First-principles data

AlVO₄ (space group P2/c) by PBEsol -> volume per atom 9.1 Å³ per atom
sinoite (Si₂N₂O), +1.5% biaxial strain in the (001) plane by PBEsol (remark: without LO-TO splitting) -> highest Γ-point phonon frequency 1031 1/cm
ordered Cu₂ZnSnSe₀.₅S₃.₅ (space group Pm) by PET-MAD-S 1.6+D3(BJ) (machine-learned potential) -> volume per atom 19.9 Å³ per atom
ordered Ga₀.₄Al₀.₆As (space group R3m) by GFN1-xTB (tight binding) -> bulk modulus 62 GPa
Rb₃SeO₄F (space group P-43m) by PBEsol -> G_VRH 13.21 GPa, Young's modulus (Voigt–Reuss–Hill average) 34.30 GPa, C11 41.95 GPa, C12 21.65 GPa, C44 15.75 GPa
ordered Sn₀.₄Si₀.₂Ge₀.₄ (space group Cm) by BEEF-vdW -> volume per atom 28.2 Å³ per atom
Cs₃Cl₂I (space group P-3m1) by HSE06 -> volume per atom 48.4 Å³ per atom
CsNaPH (space group P3m1) by HSE06 -> volume per atom 27.7 Å³ per atom
Au2CuSn (space group R3m), -0.5% biaxial strain in the (10-10) plane by SevenNet-0 (machine-learned potential) -> energy relative to the unstrained structure 0.072 meV/atom, direction-averaged in-plane stress σip (positive for tension) -0.110 GPa
Cd₃Zn₄Se₇ (space group R3m) by PBEsol -> min. optical phonon freq. at Γ (imag. as negative) 21.39 1/cm
ordered Ga₀.₂₅Al₀.₇₅Sb (space group Cm) by PBEsol (remark: without LO-TO splitting) -> highest Γ-point phonon frequency 328 1/cm
zinc-blende TiN by PET-OMAD-S (machine-learned potential) (remark: without LO-TO splitting) -> highest Γ-point phonon frequency 555 1/cm
GaCl (space group Cmcm) by LDA (remark: doubtful: it relaxed to a cell whose proportions differ from the given one's by over 8%) -> volume per atom 23.7 Å³ per atom
HgBeZn₂S₂Se₂ (space group P2) by HISS -> computed energy band gap 2.58 eV
Na2K3Br5 (space group C2/m) by GAM -> formation energy -1.68 eV per atom
ZrV₄W (space group F-43m) by PBEsol (remark: doubtful: the average over energy may be far from the value at the Fermi level itself, and can even change the other way) -> density of states within about 0.2 eV of the Fermi energy 1.445 states/eV per atom
Na₂HfSeO₆ (space group R-3) by PBEsol -> formation energy -1.88 eV per atom
ordered ZnSe₀.₅Te₀.₅ (space group P3m1), at 2 GPa by HSE06 -> computed energy band gap 1.53 eV; vs experimental value: ZnSe0.5Te0.5 (alloy, F-43m) at ambient pressure: band gap 2.3 eV
ordered AlAs₀.₇₅Sb₀.₂₅ (space group R3m) by HSE06 -> formation energy -0.51 eV per atom
HfSc₃Ir₂ (space group Fmm2) by HSEsol (remark: without LO-TO splitting) -> highest Γ-point phonon frequency 247 1/cm
Sr₃Lu₂Ag₂O₅Se₂ (space group I4/mmm) by SevenNet-l3i5 (machine-learned potential) -> G_VRH 33.76 GPa, Young's modulus (Voigt–Reuss–Hill average) 88.36 GPa, C11 141.2 GPa, C12 84.98 GPa, C13 43.83 GPa, C33 95.52 GPa
Hf₂SnC MAX phase (space group P6₃/mmc) by PBEsol -> density of states within about 0.2 eV of the Fermi energy 0.365 states/eV per atom
IrCu₂Al₄ (space group Cmmm) by r2SCAN -> electron-phonon coupling constant λ 0.236, electron mean free path λ (300 K) 20.34 nm
La₂Sc₃In₂N₇ (space group R3m) by HSE06 -> computed energy band gap 1.34 eV